Computed values

formula; case; method; IP [eV]
InSe; two-dimensional structure; DFT-r2SCAN; 6.3
WS2; two-dimensional structure, two layers, turned 180°, S over S; rev-vdW-DF2; 5.7